Relaxed structures from a DFT study of interstitial O in GaAl7N8 (Cm)

They can include metastable forms and reference structures, such as a clean host or a free molecule. Learned potentials proposed many of the starting structures, and made any amorphous part.

A periodic cell (Al28Ga4N32O, charge -1, atomic moments summing to 0.8 μB), relaxed in r2SCAN with forces of up to 0.14 eV/Å left:
65
Lattice="-5.0094 -6.2314 -5.3961 5.0094 -6.2314 5.3961 -5.0098 -6.2314 5.3975" pbc="T T T"
Al -4.938 -7.778 -2.696
N -4.34 -9.348 -1.842
Al -2.45 -9.348 -1.78
N -4.369 -6.221 -1.796
Al -2.482 -6.213 -1.79
Al -2.454 -3.117 -1.839
N -1.777 -3.117 -0.127
N -6.919 -12.457 0.004
Al -5.021 -12.426 -0.026
N -6.973 -9.348 -0.03
Ga -5.015 -9.348 -0.024
N -1.916 -9.348 0.039
Al -5.021 -6.271 -0.026
N -1.95 -6.209 0.018
Ga -0.001 -6.222 0.007
Ga -0.001 -0.011 0.006
Al -0.021 -9.348 0.054
Al -7.513 -10.903 0.884
N -4.39 -10.928 0.908
Al -2.498 -10.92 0.914
N 0.615 -10.88 0.936
N -4.389 -7.769 0.908
Al -2.498 -7.777 0.914
N 0.615 -7.817 0.937
Al -2.514 -4.602 0.942
N 0.659 -4.644 0.913
N 0.659 -1.59 0.913
N -6.905 -14.01 2.718
Al -5.005 -14.023 2.705
N -6.887 -10.913 2.669
Al -4.991 -10.905 2.686
N -1.878 -10.893 2.707
Al 0.021 -10.912 2.714
Al -4.991 -7.792 2.686
N -1.878 -7.803 2.707
Al 0.021 -7.785 2.714
Al 0.072 -4.687 2.7
N -1.772 -13.922 2.764
N -1.772 -4.774 2.763
Al -2.52 -15.579 3.52
N -4.373 -12.459 3.557
Al -2.473 -12.443 3.605
N -4.37 -9.348 3.562
Al -2.485 -9.348 3.586
N 0.651 -9.348 3.555
Al -2.472 -6.253 3.605
Al 2.527 -6.252 3.606
N -4.373 -6.238 3.556
N 0.64 -6.245 3.601
N -4.512 -15.58 3.683
N -1.91 -12.471 5.4
Al -4.938 -9.348 5.371
N -1.953 -9.348 5.394
Ga 0.004 -9.348 5.397
N 3.059 -6.256 5.414
Al -2.504 -14.024 6.281
N 0.528 -11.004 6.283
Al -2.465 -10.915 6.309
Al 2.495 -7.863 6.338
Al -2.465 -7.782 6.309
N 0.528 -7.692 6.283
O 1.915 -9.348 7.204
N -1.878 -14.015 8.066
N -1.895 -10.918 8.114
Al 0.004 -10.905 8.101

A periodic cell (Al28Ga4N32O, charge +1, atomic moments summing to 0.7 μB), relaxed in r2SCAN with forces of up to 0.28 eV/Å left:
65
Lattice="-5.0094 -6.2314 -5.3961 5.0094 -6.2314 5.3961 -5.0098 -6.2314 5.3975" pbc="T T T"
Al -5.02 -7.777 -2.679
N -4.357 -9.311 -1.843
Al -2.481 -9.306 -1.809
N -4.44 -6.201 -1.823
Al -2.54 -6.207 -1.827
N -6.905 -12.432 -0.016
Al -4.988 -12.43 0.007
N -2.075 -12.431 0.011
N -6.992 -9.324 -0.032
Ga -5.041 -9.328 -0.045
N -1.922 -9.314 -0.009
N -1.982 -6.197 -0.024
Ga -0.029 -6.196 -0.03
N -1.919 -3.072 -0.039
Ga -0.165 -12.469 0.226
Al -7.537 -10.886 0.874
N -4.436 -10.889 0.91
N 0.58 -10.858 0.894
Al -2.556 -10.845 0.902
Al -2.526 -7.752 0.888
N 0.576 -7.792 0.875
N -4.43 -7.728 0.905
Al -2.498 -4.625 0.868
N 0.63 -4.618 0.876
N 0.598 -1.595 0.944
Al -5.16 -7.987 2.58
N -1.803 -4.551 2.627
Al 0.062 -4.595 2.645
N -6.922 -13.985 2.68
N -1.907 -13.98 2.679
Al -5.032 -13.948 2.681
N -6.94 -10.89 2.674
Al -5.044 -10.915 2.682
N -1.918 -10.864 2.678
Al -0.025 -10.868 2.694
N -1.902 -7.76 2.675
Al 0.01 -7.781 2.65
O -3.899 -5.698 3.311
N -4.396 -12.428 3.541
N 0.595 -9.318 3.526
Al -2.141 -6.135 3.54
N -4.426 -15.482 3.573
Al -2.512 -15.53 3.56
Al -2.503 -12.424 3.573
N -4.441 -9.372 3.573
Al -2.533 -9.312 3.567
Al 2.47 -9.347 3.572
N 0.534 -6.193 3.565
Al 2.47 -6.216 3.57
N -4.821 -6.605 3.78
Ga -0.044 -9.287 5.334
Al -5.032 -15.55 5.37
N -1.913 -12.44 5.376
Al -0.013 -12.425 5.371
Al -5.023 -9.329 5.377
N -1.986 -9.31 5.369
Al -2.558 -13.991 6.242
N 0.604 -10.868 6.239
Al -2.506 -10.885 6.257
Al -2.515 -7.752 6.28
Al 2.458 -7.786 6.298
N 0.581 -7.738 6.301
N -2.004 -14.023 8.046
Al -0.013 -10.665 7.956
N -1.871 -10.895 8.079

A periodic cell (Al28Ga4N32O, charge +2), relaxed in HSE06 with forces of up to 0.23 eV/Å left:
65
Lattice="-5.0094 -6.2314 -5.3961 5.0094 -6.2314 5.3961 -5.0098 -6.2314 5.3975" pbc="T T T"
Al -4.979 -7.747 -2.685
N -4.305 -9.259 -1.787
Al -2.415 -9.288 -1.761
N -4.392 -6.2 -1.79
Al -2.496 -6.226 -1.843
Al -2.468 -3.091 -1.813
N -6.906 -12.459 0.013
N -1.938 -12.453 0.022
Al -4.988 -12.437 0.012
Ga -4.979 -9.319 0.03
N -1.87 -9.339 0.022
Al 0.018 -9.332 0.034
N -1.933 -6.248 -0.026
N -1.903 -3.111 0.017
Al 0.014 -3.103 0.016
Ga -0.008 -12.436 0.053
N -6.937 -9.294 0.058
Al -2.65 -4.679 0.629
Al -7.5 -10.887 0.913
N -4.388 -10.913 0.927
Al -2.49 -10.886 0.915
N 0.635 -10.857 0.929
Al -2.488 -7.8 0.91
N 0.625 -7.792 0.927
N -4.376 -7.728 0.936
N 0.643 -4.626 0.929
N 0.619 -1.571 0.929
N -2.242 -5.15 2.443
N -6.869 -13.998 2.701
Al -4.986 -13.98 2.694
N -1.874 -13.949 2.71
N -6.897 -10.892 2.705
Al -5.001 -10.891 2.708
N -1.874 -10.889 2.698
Al 0.025 -10.876 2.711
N -1.872 -7.867 2.702
Al -5.009 -7.8 2.693
Al 0.027 -7.784 2.705
Al 0.428 -4.615 2.748
O -1.524 -4.254 3.011
N -4.388 -15.562 3.601
N -4.369 -12.439 3.571
Al -2.479 -12.399 3.597
Al -2.512 -9.393 3.596
N -4.411 -9.333 3.61
N 0.651 -9.325 3.57
N -4.412 -6.216 3.577
N 0.624 -6.224 3.609
Al 2.541 -6.238 3.633
Al -2.575 -6.519 3.724
Al -2.563 -15.271 3.758
N -1.906 -12.452 5.401
Al -0.018 -12.473 5.385
Ga -4.987 -12.442 5.402
N -1.958 -9.318 5.393
Ga -0.026 -9.285 5.374
Al -2.458 -10.888 6.282
N 0.531 -10.906 6.291
Al -2.497 -7.786 6.336
Al 2.511 -7.777 6.315
N 0.624 -7.737 6.317
Al -2.499 -13.966 6.354
N -1.878 -13.993 8.122
N -1.93 -10.886 8.116
Al -0.013 -10.881 8.098

A periodic cell (Al28Ga4N32O, charge +2, net moment 2 μB), relaxed in HSE06 with forces of up to 0.67 eV/Å left:
65
Lattice="-5.0094 -6.2314 -5.3961 5.0094 -6.2314 5.3961 -5.0098 -6.2314 5.3975" pbc="T T T"
Al -4.97 -7.753 -2.68
Al -2.494 -6.238 -1.856
N -4.284 -9.251 -1.778
Al -2.405 -9.287 -1.756
N -4.393 -6.199 -1.792
Al -2.475 -3.082 -1.827
N -1.938 -6.26 -0.057
N -6.913 -12.455 0.016
N -1.951 -12.457 0.033
Al -4.99 -12.437 0.011
Ga -4.979 -9.32 0.03
N -1.872 -9.336 0.034
Al 0.013 -9.335 0.044
N -1.898 -3.108 0.002
Ga -0.023 -12.443 0.058
N -6.941 -9.296 0.067
Al -2.637 -4.691 0.555
Al -7.502 -10.885 0.924
N -4.395 -10.915 0.929
Al -2.498 -10.889 0.914
N 0.633 -10.861 0.933
Al -2.493 -7.79 0.906
N 0.619 -7.792 0.932
N -4.381 -7.73 0.939
N 0.64 -4.626 0.926
N 0.622 -1.577 0.933
N -2.214 -5.098 2.442
N -6.86 -14.006 2.695
Al -4.981 -13.989 2.693
N -1.87 -13.964 2.712
N -6.897 -10.892 2.711
Al -4.997 -10.893 2.711
N -1.875 -10.887 2.694
Al 0.021 -10.876 2.711
Al -5.019 -7.798 2.697
N -1.883 -7.829 2.708
Al 0.025 -7.769 2.712
Al 0.452 -4.601 2.747
O -1.488 -4.214 2.998
N -4.39 -15.572 3.611
N -4.367 -12.446 3.569
Al -2.478 -12.4 3.595
Al -2.511 -9.389 3.591
N -4.41 -9.332 3.608
N 0.644 -9.323 3.569
N -4.44 -6.237 3.596
N 0.625 -6.211 3.612
Al 2.547 -6.237 3.638
Al -2.568 -15.278 3.773
Al -2.629 -6.526 3.755
N -1.904 -12.453 5.399
Al -0.015 -12.478 5.386
Ga -4.993 -12.447 5.398
Al -4.989 -9.334 5.408
N -1.955 -9.323 5.388
Ga -0.021 -9.29 5.379
Al -2.458 -10.89 6.276
N 0.56 -10.916 6.296
Al -2.493 -7.794 6.338
Al 2.505 -7.784 6.316
N 0.621 -7.739 6.315
Al -2.503 -13.967 6.354
N -1.887 -13.988 8.117
N -1.926 -10.885 8.112
Al -0.002 -10.896 8.105

A periodic cell (Al28Ga4N32O, charge +1, net moment 1 μB), relaxed in HSE06 with forces of up to 0.36 eV/Å left:
65
Lattice="-5.0094 -6.2314 -5.3961 5.0094 -6.2314 5.3961 -5.0098 -6.2314 5.3975" pbc="T T T"
Al -4.994 -7.779 -2.718
Al -2.493 -9.349 -2.083
Al -7.453 -9.349 -1.873
N -4.35 -9.349 -1.836
N -4.418 -6.236 -1.815
Al -2.524 -6.244 -1.816
O -1.429 -9.357 -0.567
N -1.972 -12.448 -0.006
Ga -0.017 -12.446 -0.01
N -6.995 -9.349 -0.022
Ga -5.014 -9.349 0.005
Ga -0.016 -6.252 -0.01
N -1.971 -6.249 -0.006
N -1.901 -3.117 -0.017
N -2.273 -9.348 0.5
N -4.491 -10.971 0.94
Al -7.482 -10.925 0.923
N 0.632 -10.876 0.912
N 0.631 -7.822 0.911
N -4.49 -7.727 0.94
Al -2.497 -4.654 0.878
N 0.605 -4.652 0.895
N 0.605 -1.584 0.896
Al -2.64 -11.097 1.066
Al -2.64 -7.599 1.066
N -6.901 -13.987 2.619
Al -4.988 -14.017 2.655
N -1.873 -14.017 2.667
N -6.932 -10.91 2.721
Al -5.05 -10.915 2.732
Al -0.001 -10.906 2.689
Al -5.05 -7.783 2.732
Al -0.001 -7.792 2.689
N -1.872 -4.681 2.667
Al 0.016 -4.688 2.678
N -1.908 -10.939 2.759
N -1.907 -7.758 2.758
N -4.315 -15.58 3.482
N 0.6 -9.349 3.542
N -4.396 -12.479 3.554
Al -2.497 -12.505 3.616
N -4.426 -9.349 3.583
Al -2.525 -9.348 3.595
Al 2.493 -9.348 3.593
N -4.397 -6.219 3.554
Al -2.497 -6.193 3.616
N 0.591 -6.231 3.581
Al 2.485 -6.222 3.579
Al -4.652 -15.581 5.305
N -1.913 -12.48 5.385
Al -0.024 -12.446 5.368
Al -5.008 -9.349 5.383
N -1.965 -9.349 5.385
Ga -0.014 -9.349 5.376
Al -0.024 -6.252 5.368
N -1.913 -6.218 5.385
Al -2.516 -10.93 6.24
Al -2.516 -7.769 6.24
Al -2.473 -14.005 6.319
N 0.621 -10.94 6.278
N 0.621 -7.758 6.278
Al 2.512 -7.812 6.273
N -1.891 -10.942 8.014
N -1.922 -14.019 8.117
Al 0.021 -10.912 8.051

A periodic cell (Al28Ga4N32O), relaxed in HSE06 with forces of up to 0.45 eV/Å left:
65
Lattice="-5.0094 -6.2314 -5.3961 5.0094 -6.2314 5.3961 -5.0098 -6.2314 5.3975" pbc="T T T"
Al -4.99 -7.767 -2.724
Al -7.42 -9.348 -1.859
N -4.445 -9.345 -1.883
Al -2.561 -9.325 -1.92
N -4.381 -6.239 -1.794
Al -2.477 -6.234 -1.806
Al -2.455 -3.121 -1.802
N -2.379 -9.226 -0.079
Ga -9.985 -12.446 0.012
N -6.98 -9.354 -0.003
Ga -4.967 -9.355 -0.004
N -1.926 -6.22 -0.001
N -1.869 -3.118 -0.003
O -1.127 -9.879 0.291
Al -7.336 -10.98 0.938
N -4.426 -10.97 0.931
Al -2.509 -10.925 0.913
N 0.724 -7.796 0.925
N -4.457 -7.726 0.932
Al -2.578 -7.693 0.938
Al -2.474 -4.658 0.892
N 0.645 -4.652 0.904
N 0.65 -1.597 0.905
N 0.847 -10.993 0.979
N -6.875 -14.012 2.671
Al -4.963 -14.031 2.696
N -1.863 -14.006 2.682
N -6.834 -10.913 2.744
Al -4.958 -10.916 2.727
N -1.877 -10.916 2.705
Al 0.047 -10.917 2.671
Al -4.988 -7.783 2.728
N -1.87 -7.794 2.674
Al 0.043 -7.799 2.674
N -1.866 -4.694 2.678
Al 0.019 -4.696 2.674
N 0.652 -9.355 3.541
N -4.308 -15.577 3.561
N -4.352 -12.481 3.566
Al -2.46 -12.466 3.592
Al -2.472 -9.354 3.577
N -4.372 -9.345 3.594
N -4.353 -6.222 3.564
Al -2.453 -6.235 3.593
N 0.632 -6.236 3.58
Al 2.531 -6.226 3.596
Al -4.477 -15.638 5.419
Ga -4.979 -12.485 5.394
N -1.873 -12.443 5.386
Al 0.013 -12.437 5.384
Al -4.972 -9.35 5.393
N -1.922 -9.352 5.38
Ga 0.027 -9.351 5.38
N -1.826 -6.273 5.364
Al 0.055 -6.267 5.38
N 3.075 -6.245 5.395
Al -2.397 -13.978 6.325
Al -2.474 -10.906 6.286
N 0.642 -10.931 6.312
Al -2.467 -7.787 6.272
N 0.654 -7.779 6.31
Al 2.542 -7.801 6.289
N -1.862 -14.015 8.123
N -1.875 -10.892 8.094
Al 0.038 -10.894 8.102

A periodic cell (Al28Ga4N32O, charge -1, net moment 1 μB), relaxed in HSE06 with forces of up to 0.12 eV/Å left:
65
Lattice="-5.0094 -6.2314 -5.3961 5.0094 -6.2314 5.3961 -5.0098 -6.2314 5.3975" pbc="T T T"
Al -5.011 -7.777 -2.735
Al -7.402 -9.371 -1.851
N -4.455 -9.337 -1.916
N -4.427 -6.226 -1.827
Al -2.529 -6.237 -1.821
Al -2.488 -9.305 -1.734
O -1.158 -8.532 -0.511
N -6.957 -9.351 -0.007
Ga -4.914 -9.373 -0.004
Ga -0.038 -6.288 0.018
N -2.002 -6.186 -0.009
N -1.912 -3.127 0
N -2.773 -9.587 0.118
Al -2.497 -7.855 0.806
Al -7.471 -10.928 0.891
N 0.617 -10.849 0.889
N -4.463 -7.708 0.927
Al -2.522 -4.668 0.897
N 0.616 -4.656 0.898
N 0.583 -1.579 0.874
N -4.559 -11.062 0.984
Al -2.655 -11.11 1.017
N 0.775 -7.763 0.986
N -6.967 -13.994 2.612
N -1.883 -7.829 2.635
Al -5.053 -14.069 2.743
N -1.889 -14.008 2.684
N -1.911 -10.951 2.721
N -6.952 -10.903 2.71
Al -5.068 -10.947 2.749
Al -0.006 -10.903 2.673
Al -5.001 -7.792 2.7
Al 0.028 -7.793 2.684
N -1.867 -4.713 2.664
Al 0.016 -4.687 2.674
N -4.248 -15.625 3.491
Al -2.487 -6.26 3.536
N -4.382 -6.238 3.546
N -4.405 -12.499 3.584
Al -2.505 -12.495 3.632
N -4.423 -9.37 3.581
Al -2.518 -9.369 3.553
N 0.607 -9.353 3.555
Al 2.504 -9.344 3.601
N 0.592 -6.236 3.611
Al 2.496 -6.219 3.609
Al -4.654 -15.488 5.327
N -1.948 -6.259 5.342
N -1.884 -12.438 5.402
Al 0.006 -12.446 5.377
Al -5.015 -9.361 5.388
N -1.978 -9.354 5.364
Ga -0.03 -9.355 5.389
Al -0.06 -6.295 5.39
N 3.042 -6.281 5.409
Al -2.38 -13.991 6.334
Al -2.503 -10.902 6.312
N 0.599 -10.928 6.296
Al -2.544 -7.794 6.253
N 0.588 -7.789 6.323
Al 2.485 -7.833 6.306
N -1.875 -14.014 8.146
N -1.886 -10.883 8.127
Al 0.026 -10.907 8.082
Ga -0.016 -12.443 10.768

A periodic cell (Al28Ga4N32O, charge -2), relaxed in HSE06 with forces of up to 0.19 eV/Å left:
65
Lattice="-5.0094 -6.2314 -5.3961 5.0094 -6.2314 5.3961 -5.0098 -6.2314 5.3975" pbc="T T T"
Al -4.942 -7.777 -2.705
N -4.33 -9.348 -1.846
Al -2.43 -9.348 -1.775
N -4.355 -6.231 -1.803
Al -2.468 -6.215 -1.784
Al -2.443 -3.117 -1.835
N -1.771 -3.117 -0.137
N -6.935 -12.448 -0.003
Al -5.035 -12.4 -0.044
N -6.974 -9.349 -0.047
Ga -5.022 -9.348 -0.033
Al -5.037 -6.296 -0.043
N -1.948 -6.197 0.027
Ga -0.003 -6.215 0.006
Ga -0.003 -0.018 0.007
N -1.934 -9.348 0.059
Al -0.04 -9.349 0.094
Al -7.517 -10.896 0.875
N -4.39 -10.918 0.904
Al -2.497 -10.931 0.918
N -4.391 -7.778 0.904
Al -2.498 -7.766 0.918
N 0.676 -4.639 0.908
N 0.675 -1.595 0.907
N 0.611 -10.889 0.952
N 0.611 -7.807 0.951
Al -2.537 -4.544 0.977
Al -4.962 -14.067 2.68
N -6.887 -14.012 2.722
N -6.886 -10.912 2.662
Al -4.99 -10.913 2.682
N -1.877 -10.892 2.714
Al 0.026 -10.916 2.728
Al -4.99 -7.784 2.683
N -1.876 -7.804 2.713
Al 0.026 -7.781 2.727
Al 0.068 -4.688 2.693
N -1.766 -13.913 2.766
N -1.765 -4.785 2.767
Al -2.544 -15.58 3.459
N -4.375 -12.47 3.552
Al -2.471 -12.451 3.6
N -4.363 -9.348 3.552
Al -2.479 -9.348 3.593
N 0.654 -9.348 3.566
N -4.375 -6.226 3.551
Al -2.471 -6.246 3.601
N 0.655 -6.236 3.592
Al 2.542 -6.249 3.612
N -4.537 -15.578 3.76
N -1.927 -12.48 5.393
Al -4.941 -9.349 5.362
N -1.937 -9.347 5.395
Ga 0.039 -9.349 5.434
N 3.062 -6.269 5.422
N 0.503 -11.055 6.245
N 0.503 -7.641 6.244
Al -2.508 -14.033 6.27
Al -2.442 -10.916 6.311
Al -2.442 -7.78 6.311
Al 2.473 -7.922 6.373
O 1.789 -9.349 7.212
N -1.878 -14.016 8.058
N -1.878 -10.915 8.117
Al 0.048 -10.86 8.077

A periodic cell (Al28Ga4N32O, charge +2), relaxed in DD-RSH-CAM with forces of up to 0.45 eV/Å left:
65
Lattice="-5.0094 -6.2314 -5.3961 5.0094 -6.2314 5.3961 -5.0098 -6.2314 5.3975" pbc="T T T"
Al -4.976 -7.749 -2.685
N -4.303 -9.26 -1.789
Al -2.414 -9.286 -1.76
N -4.392 -6.201 -1.789
Al -2.495 -6.23 -1.843
Al -2.47 -3.092 -1.817
N -6.909 -12.459 0.01
N -1.941 -12.455 0.026
Al -4.989 -12.437 0.013
Ga -0.009 -12.437 0.05
Ga -4.978 -9.319 0.031
N -1.872 -9.339 0.023
Al 0.016 -9.333 0.038
N -1.936 -6.249 -0.029
N -1.904 -3.113 0.016
N -6.94 -9.294 0.058
Al -2.649 -4.685 0.62
Al -7.504 -10.887 0.914
N -4.39 -10.915 0.931
Al -2.493 -10.889 0.915
N 0.633 -10.856 0.93
Al -2.49 -7.798 0.908
N 0.625 -7.795 0.929
N -4.378 -7.727 0.939
N 0.647 -4.625 0.928
N 0.619 -1.574 0.929
N -2.218 -5.129 2.452
N -6.869 -13.999 2.699
Al -4.987 -13.979 2.693
N -1.873 -13.951 2.712
N -6.899 -10.894 2.704
Al -5.003 -10.891 2.71
N -1.875 -10.887 2.698
Al 0.025 -10.877 2.71
N -1.875 -7.857 2.702
Al -5.013 -7.797 2.695
Al 0.026 -7.786 2.705
Al 0.459 -4.614 2.745
O -1.524 -4.251 2.997
N -4.39 -15.563 3.602
N -4.368 -12.44 3.568
Al -2.478 -12.397 3.597
Al -2.51 -9.389 3.594
N -4.41 -9.332 3.609
N 0.651 -9.326 3.569
N -4.413 -6.218 3.576
N 0.626 -6.223 3.608
Al 2.543 -6.24 3.637
Al -2.587 -6.518 3.725
Al -2.571 -15.258 3.768
N -1.905 -12.453 5.401
Al -0.017 -12.473 5.387
Ga -4.987 -12.444 5.4
Al -4.995 -9.336 5.413
N -1.958 -9.318 5.39
Ga -0.024 -9.29 5.377
Al -2.456 -10.887 6.277
N 0.539 -10.91 6.297
Al -2.499 -7.788 6.336
Al 2.507 -7.778 6.316
N 0.622 -7.736 6.318
Al -2.499 -13.968 6.357
N -1.88 -13.994 8.123
N -1.934 -10.886 8.116
Al -0.018 -10.886 8.1

A periodic cell (Al28Ga4N32O, charge +2, net moment 2 μB), relaxed in DD-RSH-CAM with forces of up to 0.26 eV/Å left:
65
Lattice="-5.0094 -6.2314 -5.3961 5.0094 -6.2314 5.3961 -5.0098 -6.2314 5.3975" pbc="T T T"
Al -4.974 -7.754 -2.681
Al -2.496 -6.235 -1.851
N -4.282 -9.255 -1.783
Al -2.404 -9.279 -1.754
N -4.396 -6.202 -1.792
Al -2.479 -3.089 -1.826
N -6.911 -12.459 0.013
N -1.948 -12.454 0.03
Al -4.987 -12.44 0.014
Ga -4.976 -9.318 0.029
N -1.869 -9.336 0.033
Al 0.015 -9.335 0.044
N -1.942 -6.254 -0.049
N -1.904 -3.111 0.004
Ga -0.018 -12.443 0.055
N -6.942 -9.297 0.064
Al -2.65 -4.69 0.558
Al -7.505 -10.888 0.918
N -4.391 -10.916 0.927
Al -2.495 -10.89 0.918
N 0.632 -10.859 0.932
Al -2.496 -7.791 0.907
N 0.621 -7.794 0.932
N -4.382 -7.729 0.942
N 0.643 -4.624 0.924
N 0.622 -1.579 0.935
N -2.178 -5.079 2.458
N -6.864 -14.001 2.695
Al -4.987 -13.98 2.691
N -1.877 -13.963 2.713
N -6.899 -10.893 2.706
Al -5 -10.895 2.705
N -1.875 -10.886 2.699
Al 0.023 -10.878 2.709
Al -5.02 -7.8 2.699
N -1.887 -7.833 2.707
Al 0.02 -7.77 2.709
Al 0.484 -4.606 2.743
O -1.481 -4.208 2.996
N -4.392 -15.567 3.604
N -4.366 -12.444 3.568
Al -2.478 -12.399 3.595
Al -2.513 -9.388 3.591
N -4.413 -9.338 3.608
N 0.641 -9.322 3.566
N -4.434 -6.234 3.587
N 0.628 -6.214 3.613
Al 2.547 -6.247 3.639
Al -2.575 -15.268 3.778
Al -2.628 -6.537 3.755
N -1.904 -12.453 5.399
Al -0.015 -12.477 5.388
Ga -4.992 -12.447 5.4
Al -4.992 -9.333 5.41
N -1.958 -9.323 5.388
Ga -0.023 -9.294 5.379
Al -2.457 -10.889 6.272
N 0.555 -10.917 6.299
Al -2.495 -7.796 6.339
Al 2.507 -7.779 6.315
N 0.624 -7.741 6.318
Al -2.502 -13.968 6.356
N -1.887 -13.997 8.118
N -1.94 -10.887 8.115
Al -0.008 -10.896 8.104

A periodic cell (Al28Ga4N32O, charge +1, net moment 1 μB), relaxed in DD-RSH-CAM with forces of up to 0.39 eV/Å left:
65
Lattice="-5.0094 -6.2314 -5.3961 5.0094 -6.2314 5.3961 -5.0098 -6.2314 5.3975" pbc="T T T"
Al -4.994 -7.78 -2.717
Al -2.484 -9.35 -2.078
Al -7.458 -9.349 -1.871
N -4.343 -9.349 -1.837
N -4.418 -6.236 -1.816
Al -2.525 -6.243 -1.817
O -1.434 -9.355 -0.566
N -1.975 -12.448 -0.005
Ga -0.016 -12.447 -0.01
N -6.996 -9.349 -0.022
Ga -5.015 -9.35 0.004
Ga -0.015 -6.251 -0.011
N -1.974 -6.249 -0.005
N -1.903 -3.118 -0.017
N -2.267 -9.348 0.498
N -4.486 -10.971 0.941
Al -7.486 -10.924 0.921
N 0.629 -10.873 0.91
N 0.629 -7.826 0.909
N -4.486 -7.727 0.94
Al -2.498 -4.654 0.879
N 0.606 -4.65 0.897
N 0.606 -1.586 0.898
Al -2.641 -11.097 1.067
Al -2.64 -7.599 1.067
N -6.899 -13.989 2.62
Al -4.986 -14.016 2.654
N -1.873 -14.019 2.669
N -6.932 -10.91 2.718
Al -5.05 -10.916 2.73
Al -0.002 -10.906 2.689
Al -5.049 -7.782 2.73
Al -0.001 -7.793 2.688
N -1.872 -4.679 2.669
Al 0.017 -4.687 2.679
N -1.909 -10.939 2.756
N -1.908 -7.759 2.755
N -4.318 -15.58 3.485
N 0.602 -9.349 3.539
N -4.394 -12.478 3.551
Al -2.494 -12.503 3.616
N -4.429 -9.349 3.583
Al -2.527 -9.348 3.596
Al 2.494 -9.348 3.591
N -4.394 -6.219 3.552
Al -2.495 -6.195 3.616
N 0.59 -6.231 3.581
Al 2.484 -6.222 3.579
Al -4.666 -15.581 5.302
N -1.914 -12.48 5.386
Al -0.024 -12.448 5.37
Al -5.008 -9.349 5.385
N -1.967 -9.35 5.384
Ga -0.013 -9.349 5.375
Al -0.024 -6.251 5.37
N -1.914 -6.219 5.386
Al -2.515 -10.929 6.243
Al -2.515 -7.77 6.242
Al -2.477 -14.006 6.317
N 0.622 -10.942 6.279
N 0.622 -7.757 6.279
Al 2.511 -7.811 6.274
N -1.889 -10.941 8.015
N -1.922 -14.018 8.114
Al 0.023 -10.914 8.05

A periodic cell (Al28Ga4N32O), relaxed in DD-RSH-CAM with forces of up to 0.31 eV/Å left:
65
Lattice="-5.0094 -6.2314 -5.3961 5.0094 -6.2314 5.3961 -5.0098 -6.2314 5.3975" pbc="T T T"
Al -4.99 -7.773 -2.724
Al -7.427 -9.347 -1.851
N -4.441 -9.345 -1.885
Al -2.562 -9.323 -1.918
N -4.384 -6.24 -1.796
Al -2.48 -6.237 -1.803
Al -2.451 -3.122 -1.804
N -2.37 -9.222 -0.081
Ga -9.979 -12.448 0.01
N -6.969 -9.357 -0.002
Ga -4.957 -9.357 -0.003
N -1.924 -6.217 0
N -1.868 -3.115 -0.001
O -1.139 -9.874 0.289
Al -7.349 -10.976 0.938
N -4.414 -10.972 0.933
Al -2.496 -10.921 0.908
N 0.718 -7.802 0.926
N -4.455 -7.724 0.933
Al -2.58 -7.691 0.933
Al -2.474 -4.659 0.893
N 0.646 -4.653 0.906
N 0.649 -1.599 0.905
N 0.839 -10.989 0.98
N -6.876 -14.012 2.67
Al -4.963 -14.032 2.696
N -1.863 -14.009 2.682
N -6.834 -10.918 2.741
Al -4.957 -10.92 2.723
N -1.874 -10.918 2.704
Al 0.051 -10.913 2.677
Al -4.988 -7.78 2.725
N -1.873 -7.796 2.671
Al 0.041 -7.804 2.675
N -1.864 -4.688 2.681
Al 0.022 -4.693 2.674
N 0.657 -9.354 3.543
N -4.314 -15.578 3.568
N -4.35 -12.483 3.563
Al -2.459 -12.466 3.593
Al -2.475 -9.356 3.576
N -4.376 -9.345 3.591
N -4.351 -6.222 3.563
Al -2.451 -6.235 3.59
N 0.627 -6.239 3.578
Al 2.527 -6.225 3.596
Al -4.499 -15.641 5.425
Ga -4.975 -12.484 5.392
N -1.87 -12.447 5.391
Al 0.018 -12.437 5.387
Al -4.969 -9.353 5.393
N -1.923 -9.352 5.378
Ga 0.028 -9.351 5.381
N -1.828 -6.269 5.367
Al 0.056 -6.263 5.383
N 3.078 -6.244 5.392
Al -2.407 -13.987 6.321
Al -2.473 -10.904 6.286
N 0.643 -10.93 6.315
Al -2.468 -7.79 6.271
N 0.652 -7.777 6.31
Al 2.539 -7.795 6.288
N -1.862 -14.012 8.118
N -1.874 -10.891 8.094
Al 0.04 -10.895 8.102
